crystal	space group	method	formation energy per atom [eV per atom]
Hf3N4	I-43d	MACE-MPA-0 (machine-learned potential)	-1.50